[TM] orthorhombic ordered Sc3Si0.5Ge0.5S2 (space group #59), 2/2 superlattice (remark: doubtful: it includes the strain energy of another functional's geometry): formation enthalpy = -1.64 eV per atom
[PBEsol] AlB2-type YB2 (space group P6/mmm): formation enthalpy = -0.63 eV per atom